DFT results

Calculations on TlInGeSe$_{3}$ (P2$_{1}$/m) with r2SCAN+rVV10 yield a Tl 6s orbital occupancy per atom of 1.9, a mean energy of the filled thallium 6s states measured from the valence band edge of -5.13 eV, a Tl 6p orbital occupancy per atom of 1.0, an In 5s orbital occupancy per atom of 1.0, a mean energy of the filled indium 5s states measured from the valence band edge of -6.34 eV and an In 5p orbital occupancy per atom of 1.6.
With r2SCAN+rVV10, we obtain for C$_{10}$H$_{8}$CaF$_{4}$O$_{6}$ (C2/c) a shortest H–O bond length of 0.98 Å, a shortest H–C bond length of 1.09 Å, a shortest C–O bond length of 1.25 Å, a shortest C–F bond length of 1.33 Å, a shortest C–C distance of 1.38 Å and a shortest Ca–O bond length of 2.31 Å.